Formula  System  Theory  Remark  Result
an O vacancy with added H near the interface of amorphous HfO2 on amorphous SiO2  2.0 Å into the amorphous HfO2 from interface 1  HSE06  one site in one model; the glass itself may hold the carrier; includes a wider rearrangement of the stack; this method missed its lab check  transition level above valence band of amorphous HfO2 (+1/-1) 4.71 eV; transition level above valence band of amorphous HfO2 (-1/-3) 4.93 eV
O-vacancy defect near the interface of an amorphous HfO2 film on amorphous Al2O3  0.9 Å into the amorphous HfO2 from interface 1  TASK  one site in one model; the defect moves or rebonds away from this site; a lower structure may be missing; the same calculation in HSE06 missed its lab check  transition level above valence band of amorphous HfO2 (+2/0) 3.74 eV